compound; symmetry; system; theory; strain energy Es [meV per atom]; uniaxial tensile stress (negative in compression) [GPa]
rhombohedral Cd₄BeTe₅; R3m; under uniaxial strain of +1% in the [0001] direction; DFT-r2SCAN; 0.640; 0.627